Simulation summary

formula  symmetry  case  functional  remark  result
BTeS  P-1  -  PET-MAD-S 1.6+D3(BJ) (machine-learned potential)  -  volume 27 Å³ per atom
MoIr2  Cmcm  (001) surface, 10.9 Å film  DFT (LDA)  doubtful: it includes the strain energy of another functional's geometry  surface energy γ 3.5 J m⁻²
Co1 Mn4 Ni1 Pd2  I4/mmm  -  MACE-MPA-0 (machine-learned potential)  -  Hill shear modulus 60.81 GPa; modulus of elasticity (Hill average) 162.3 GPa; elastic stiffness c11 194.7 GPa; elastic stiffness c12 145.8 GPa; elastic stiffness c13 145.2 GPa; elastic stiffness c33 207.7 GPa
Sc4Mn4PbSi3  I4mm  -  DFT-r2SCAN  -  mass per unit volume 5.208 g/cm3; mean nearest-neighbour distance 2.703 Å; a-axis length 5.600 Å; cell parameter along the c axis 14.05 Å; mean nearest-neighbour (NN) distance of lead for a coordination number of 9 2.831 Å; mean nearest-neighbour (NN) distance of silicon for a coordination number of 9 2.755 Å
Bi1 Cu1 O3  -  (001) thin film, thickness ≈ 13 Å, indices referred to the ordered cell, Sb substituted for the outermost Bi  DFT-PBEsol  -  ionization potential 6.0 eV
Ge2 W1  I4/mmm  indium atom occupying a germanium lattice site ($\mathrm{In_{Ge}}$), sublattice concentration 1/18  DFT-HSE06  -  density of states within about 0.4 eV of the Fermi energy 0.198 states/eV per atom
Cs3AuGe4  Pmmn  -  DFT-HSE06  -  formation energy from the elements -0.3 eV/atom
Ba2 Ga2 Sr1 Zn2  R-3m  -  MS1  -  density of states within about 0.4 eV of the Fermi energy 0.801 states/eV per atom
As1 In6 P5  P-4m2  -  DFT-HSE06  -  computed widest band gap in the vicinity of the Fermi level 1.176 eV; computed gap between the highest occupied and lowest unoccupied levels 1.176 eV
CsKCdPb  Ama2  -  MACE-MPA-0+D3(BJ) (machine-learned potential)  -  B$_{0}$ 12 GPa
Al1 Ca2 Ni4 Si3  C222  germanium atom occupying a silicon lattice site ($\mathrm{Ge_{Si}}$) (4-fold site), sublattice concentration 1/9  r²SCAN+SOC  -  density of states within about 0.4 eV of the Fermi energy 0.600 states/eV per atom
Nb1 P2(110) surface  C2/m  film thickness 12.0 Å  DFT (LDA)  doubtful: it includes the strain energy of another functional's geometry  surface energy γ 1.9 J m⁻²
FeAlGe  I4mm  neutral Ge-on-Fe antisite, 27-atom cell, from the pure elements  DFT-PBEsol  -  energy of formation 3.8 eV
O2 Ru1  Pa-3  selenium atom occupying a ruthenium lattice site ($\mathrm{Se_{Ru}}$), 12.5% Se-doped  DFT-HSE06  -  density of states within about 0.4 eV of the Fermi energy 0.230 states/eV per atom
Fe5Co  P2/m  -  DFT (LDA)  -  density of states within about 0.4 eV of the Fermi energy 0.930 states/eV per atom; DOS spin polarization near E$_{F}$ 10.24 %; largest atomic spin magnetic moment 2.503 μ_B
SnGe13  Imm2  neutral Ge interstitial, 28-atom cell  optB88-vdW  -  density of states within about 0.4 eV of the Fermi energy 0.251 states/eV per atom
CsFeGaF6  P312  (11-20) surface, 8.1 Å film  DFT-r2SCAN  -  surface energy γ 0.4 J m⁻²
Br5 Cs2 Ir1  P4/mmm  -  DFT-PBEsol  -  a-axis length 7.481 Å; cell parameter along the c axis 5.145 Å; mass per unit volume 4.945 g/cm3; mean nearest-neighbour distance 2.796 Å; mean nearest-neighbour (NN) distance of iridium for a coordination number of 6 2.512 Å
L21 TaCo$_{2}$Al  -  molybdenum atom occupying a tantalum lattice site ($\mathrm{Mo_{Ta}}$), sublattice concentration 1/8  MACE-MPA-0 (machine-learned potential)  -  ΔE$_{sub}$ 1.0 eV
ordered Sn$_{0.25}$Si$_{1.25}$Ge$_{0.5}$C  Pmm2  -  DFT-HSE06  -  density of states within about 0.4 eV of the Fermi energy 0.077 states/eV per atom
HfV2O6  C2/m  -  DFT-HSE06  -  a-axis length 10.41 Å; unit cell dimension b 3.388 Å; cell parameter along the c axis 7.019 Å; mass per unit volume 5.090 g/cm3; mean nearest-neighbour distance 1.810 Å; conventional unit cell angle β 97.16 °
Hf6 In1 N1  R-3  neutral indium antisite on the hafnium site ($\mathrm{In_{Hf}}$), relative to the pure elements, supercell of 32 atoms  DFT-r2SCAN  -  energy of formation 0.8 eV
O3 Sn1 Zn1  R32  neutral hydrogen interstitial ($\mathrm{H_{i}}$), relative to the pure elements, supercell of 40 atoms  DFT-HSE06  doubtful: it includes the strain energy of another functional's geometry  energy of formation 1.4 eV
ScCu3Ga2  P63/mmc  (10-10) surface, 7.2 Å film  SOGGA  -  computed band gap 0.0 eV
Cr16 Mo3 Nb4 V1  P-43m  -  PET-OMat-S (machine-learned potential)  -  Hill shear modulus 49.71 GPa; modulus of elasticity (Hill average) 138.4 GPa; highest Γ-point phonon frequency of the simulation cell 396.4 cm⁻¹; enthalpy of mixing ΔH$_{mix}$ from the F-43m end members NbVCr$_{4}$ and NbMoCr$_{4}$ 1.623 meV per atom; Hill-averaged Poisson ratio 0.392; aggregate compressional wave velocity V$_{P}$ 5.949 km/s
Co2 Ir1 Rh1(100) surface  I-4m2  film thickness 5.4 Å  DFT-r2SCAN  -  density of states within about 0.2 eV of the Fermi energy 1.053 states/eV per atom; DOS spin polarization near E$_{F}$ -27.36 %; largest atomic spin magnetic moment 2.158 μ_B
Al2 Mo1 Ru3(101) surface  P4/mmm  film thickness 8.5 Å  DFT-HSE06  doubtful: it includes the strain energy of another functional's geometry  surface energy γ 3.1 J m⁻²
Hf1 Zn1 Zr4(110) surface  P4/mmm  film thickness 4.4 Å  DFT-r2SCAN  -  computed band gap 0.0 eV
L21 MnRh$_{2}$Al(110) surface  -  film thickness 4.2 Å  DFT (LDA)  -  net magnetization 1.1 μB per atom
Al1 Cu2 Sc3(101) surface  P4/mmm  film thickness 9.2 Å  DFT-PBEsol  -  surface energy γ 1.8 J m⁻²
ordered Mg$_{0.25}$Cd$_{0.25}$Zn$_{0.5}$Se(010) surface  Cm  film thickness 6.2 Å  DFT-HSE06  -  surface energy γ 0.4 J m⁻²
Co1 Pt5(10-10) surface  P-62m  film thickness 16.4 Å  DFT-HSE06  doubtful: it includes the strain energy of another functional's geometry  surface energy γ 1.5 J m⁻²